Simulation summary

| Formula | Space group | Case | Functional | Remark | Result |
|---|---|---|---|---|---|
| RhAl | Pm-3m, cubic | glide by [001] on the (110) slip plane, under 3% compressive strain along the plane's normal, counting the work against that constant stress | r2SCAN meta-GGA | not checked against measurements | γ_us (normal relaxation only) 1936 mJ/m²; normalised shear displacement at the peak of the γ-line, out-of-plane relaxation only 0.5; τ_max (relaxed only along the normal) 20.59 GPa |
| single Au adatom on one-layer MoS2 | - | - | rev-vdW-DF2 | the same calculation in r2SCAN+rVV10 missed its lab check on metal adatoms | atomic adsorption energy with respect to the isolated atom (negative means binding) -0.905 eV |
| gamma-MoC | P-6m2, hexagonal | r2SCAN structure | r2SCAN + Boltzmann transport with a constant relaxation time | this method missed its lab check on Hall coefficients for a constant mean free path | initial slope dρ_H/dB of the ordinary Hall resistivity for B ∥ a at 295 K (negative if electron-like) 5.74 ×10⁻¹⁰ m³/C; ordinary Hall coefficient R_0 in the low-field limit (T = 295 K, H ∥ c, negative for electrons) 8.10 ×10⁻¹⁰ m³/C; direction-averaged ordinary low-field Hall coefficient R_H at 295 K (negative for electrons) 6.52 ×10⁻¹⁰ m³/C |
| amorphous ternary oxide containing indium and zinc in a mole ratio of 2 to 1 | - | In atom (neighbours O at 2.08, 2.08, 2.16 and 2.29 Å; H at 1.81 Å; nearest metal In at 2.99 Å; 1.81 Å from the defect) at an O vacancy holding one H (charge 0; as H on metal; the missing O was bonded to 3 In; nearest metals In at 1.7 Å, Zn at 2.4 Å, In at 2.5 Å, Zn at 2.5 Å and Zn at 3.2 Å) | r2SCAN meta-GGA | a learned potential made the glass; the structure isn't a minimum in HSE06; it may ionize in a larger cell; this form is never the stable one in HSE06 | integrated s spin density within the atom's PAW sphere -0.005 electrons; p component of the local spin magnetization in the PAW sphere 0.002 electrons; l = 2 spin population in the atom's PAW augmentation sphere 0.011 electrons |
| H-covered Si(001)-2×1 | - | reaction GeCl2(g) + H* → GeHCl2* (insertion in a surface bond) at a surface Si atom, 2.36 nm² cell | HSE06-D3(BJ)//r2SCAN+rVV10 with a CCSD(T) cluster correction | not checked against measurements | intrinsic activation energy (adsorbed state to transition state) 1.21 eV; barrier height measured from the separated reactants 0.63 eV; backward energy barrier 1.67 eV; overall E_a (max. rise from any state to a later state) 1.21 eV |
| amorphous indium gallium zinc oxide with an atomic ratio of In:Ga:Zn = 5:1:6 | - | Zn atom (bonded to 4 O; 3.08 Å from the defect) at interstitial H (charge -1; as a hydroxyl; nearest metals Zn at 2.4 Å, In at 2.6 Å, In at 2.8 Å, In at 2.9 Å and In at 3.1 Å) | r2SCAN meta-GGA | such values missed their lab check; a learned potential made the glass; metals trap two of the electrons, and in HSE06 such forms are almost never as stable as charge +1; includes a lasting rearrangement of the glass | ⁶⁷Zn NMR quadrupolar coupling parameter C_Q -14.0 MHz; EFG asymmetry parameter η 0.22 |
| bixbyite In2O3 | - | vacancy–hydrogen defect pair (V_O–H_i), charge +1, C1 symmetry | HSE06 at r2SCAN's lattice | the H fills the vacancy | length of the shortest H–In bond at the defect center 2.058 Å |
| low-density a-InGaZnO4 (ρ = 5.24 g/cm³) | - | In atom (bonded to 5 O and 1 H; to 5 O without the defect; 1.94 Å from the defect) at an O vacancy holding one H (charge +1; as H on metal; the missing O was bonded to 1 In, 1 Ga and 1 Zn; nearest metals Zn at 1.8 Å, In at 2.0 Å, Ga at 2.8 Å, Zn at 3.0 Å and Zn at 3.3 Å) | LAK on r2SCAN geometries | such values missed their lab check, which had only other elements; a learned potential made the glass; the structure isn't a minimum in HSE06 | indium-115 quadrupolar coupling C_Q -182 MHz |